TASK predicts that a P_Si substitution at a Si dangling bond backed by two C and one N, near the interface of nitridated SiO2 on 4H-SiC(11-20) (0.7 Å into the 4H-SiC from interface 1) (remark: one site in one model; one charge is only metastable; the same calculation in HSE06 missed its lab check) has an E(+2/+1) − E_V in terms of the 4H-SiC valence band edge of -0.55 eV, an E(0/-1) − E_V in terms of the 4H-SiC valence band edge of 3.89 eV, an E(0/-2) − E_V in terms of the 4H-SiC valence band edge of 3.61 eV and an E(-1/-2) − E_V in terms of the 4H-SiC valence band edge of 3.33 eV. rev-vdW-DF2 predicts that adsorbed SiH3Cl on Si-terminated Mo3Si(110) carrying 8.9 pre-adsorbed Cl per nm² (supercell area of 1.35 nm²) has a Bader charge on the adsorbate (net) of 0.01 e, an adsorption-induced work function change of -0.05 eV and a highest harmonic wavenumber of the adsorbate of 2199 cm^-1. RPBE//rev-vdW-DF2 gives (CH3)2NNH2* dissociation into N(CH3)2* and NH2* on I-precovered Mo(110) (5.3 I/nm²) (supercell area of 1.12 nm²) (remark: the barrier may be too high, as the path starts above the reactants' lowest state; the layer rearranges into a higher form than its reference, and a lower one may exist; the reactant is unbound in this method, so this means little) an energy barrier for the surface reaction from the adsorbed initial state of 1.23 eV. RPBE on rescaled PBEsol geometries gives the titanium-terminated (111) face of cubic TiN (titanium nitride) (Fm-3m) (unreconstructed surface) (remark: not checked against measurements) a workfunction of 4.51 eV. HSE06 on r2SCAN geometries predicts that an O atom (bonded to 2 In and 2 Zn at 2.01 to 2.32 Å) in amorphous oxide of In and Zn in the atomic ratio 1:5 (quenched sample no. 4, free of defects) (remark: such values missed their lab check; a learned potential made the glass) has an electric quadrupole coupling constant C_Q of the O-17 nucleus of 3.75 MHz. r2SCAN molecular dynamics gives a struck O lattice atom in InGaZnO4 (IGZO) (layered Ga/Zn-ordered structure (b < a < c), PKA bonded to 2 Ga and 2 Zn, 182-atom supercell, 0 K, recoil about 3° off a bond axis, directed away from that neighbour, 62° from aiming at any bonded neighbour, 102° from the c axis, passing 1.0 Å from the O atom 4.2 Å ahead, one trajectory after a 15.7 eV recoil) a final N_vac(Ga) of 0.00, a final N_vac(In) of 0.00, a final N_vac(O) of 1, a final N_vac(Zn) of 0.00, a final count of defect atoms (interstitials + shifted atoms + antisites) of 2 and a number of replacement atoms (excluding antisites) of 0.00. HSE06-D3(BJ) on r2SCAN+rVV10 geometries gives one Si atom on free-standing graphene with a single C vacancy whose 3 rim atoms are replaced by N (transition-state structure for through-plane transport) a total spin magnetic moment of 1 Bohr magnetons. HSE06 gives a defect pair of a S atom occupying a N lattice site and a Zr atom occupying an Al lattice site (S_N–Zr_Al) in AlN (aluminum nitride) (charge +1, spin 1/2, about Cs symmetry, nucleus: Al with 4 N at 1.86 to 1.90 Å, 3.23 Å from the atom with the most spin, mean of 2 alike) (remark: the isotropic part lacks core polarization) an a_iso(²⁷Al) of 6.46 MHz and a ²⁷Al anisotropic hyperfine constant b (A∥ = a + 2b) of 0.86 MHz. PBEsol on HSE06 geometries gives a defect pair of a Mg atom occupying an Al lattice site and H in an interstitial position (Mg_Al–H_i) in theta-alumina (charge +1, spin 1/2, on the Al site with 6 O at a mean 1.93 Å, about C1 symmetry, nucleus: H with 1 O at 0.98 Å, part of the defect, 3.67 Å from the atom with the most spin) (remark: HSE06, which gave the structure, may spread the hole too far) a ¹H isotropic hyperfine coupling constant of 0.12 MHz, a ¹H anisotropic hyperfine constant b (A∥ = a + 2b) of 0.78 MHz and a Voronoi atomic spin population ρ of 0.000 electrons. harmonic transition-state theory on r2SCAN+rVV10//rev-vdW-DF2 predicts that the reaction CuI* + H* → Cu* + HI* on Al/Cu-terminated θ-CuAl2(101) (remark: the same calculation in rev-vdW-DF2 missed its lab check on barriers; only an estimate, as no saddle converged) has a log₁₀(k_1/s⁻¹), forward step, per site with θ = 1 for each adsorbed reactant, T = 200 °C of -7.8, a log₁₀(k_1/s⁻¹), forward step, per site with θ = 1 for each adsorbed reactant, T = 300 °C of -4.2, a log₁₀(k_1/s⁻¹), forward step, per site with θ = 1 for each adsorbed reactant, T = 400 °C of -1.7 and a log10 of the reverse rate constant in s⁻¹ at 300 °C, per site at unit coverages of 11.8. HSE06 on r2SCAN geometries gives an O atom (bonded to 1 In and 3 Zn; 3.14 Å from the defect) (the higher in coupling of 2 such) at an O vacancy (charge 0; the missing O was bonded to 1 In, 1 Ga and 2 Zn; nearest metals Ga at 1.4 Å, Zn at 1.6 Å, Zn at 1.7 Å, In at 2.7 Å and Zn at 3.3 Å) in amorphous In-Ga-Zn oxide (In:Ga:Zn = 5:1:6) (remark: such values missed their lab check; a learned potential made the glass; the sign means little, as η is near 1) an electric quadrupole coupling constant C_Q of the O-17 nucleus of 1.34 MHz. r²SCAN gives Si on Zr's site in amorphous Ni50Zr50 (mean over sites) (remark: not checked against measurements; a learned potential made the glass; some hops differ from the host atom's; only 1 site gave a value; sites were chosen for an easy hop of the host's atom) a binding energy to a neighboring Zr vacancy (positive = attractive) of -0.12 eV. PBEsol predicts that a periodically ordered alloy containing 1 Sb_P per 8 P lattice sites in InP (indium phosphide) (F-43m) (F-43m In8P7Sb cell, zero net charge, (111)[11-2] shear deformation with all other strains free to relax) (remark: not checked against measurements; earlier instabilities weren't tested) has a τ_ideal (true shear stress, first peak) of 3.31 GPa, an engineering shear strain at peak shear stress of 24.5 % and an ideal shear strength change (τ_alloy − τ_host)/τ_host of -16.8 %. HSE06 on r2SCAN geometries gives an O atom (bonded to 3 In; 3.47 Å from the defect) at an O vacancy (charge +2; the missing O was bonded to 4 In; nearest metals In at 2.1 Å, In at 2.2 Å, In at 2.4 Å, In at 2.7 Å and In at 3.2 Å) in amorphous oxide of In and Ga in the atomic ratio 2:1 (remark: such values missed their lab check; a learned potential made the glass) an electric quadrupole coupling constant C_Q of the O-17 nucleus of 4.71 MHz. PBE0-D3(BJ) on r2SCAN+rVV10 geometries predicts that the reaction Si-O + CH3OH → Si-OCH3 + H-O of one molecule with one Si-O bond in HfSiO4 in the amorphous state (single site chosen for a low-energy product: bond length 1.59 Å, Si under attack bound to 4 O, departing O bound to 1 Si and 1 Hf with a bond angle of 103°) (remark: a learned potential made the glass) has a computed E_LUMO − E_HOMO at Γ for the starting cell without the molecule of 6.71 eV, a computed E_g(Γ) of the cell in the reactant complex of 6.63 eV and a computed E_g(Γ) of the product cell of 6.68 eV. PBEsol gives diffusion of the pair of substitutional Nb and a vacancy on Al sites in bulk L12 Al3Sc (remark: not checked against measurements) an activation energy for migration of 1.31 eV.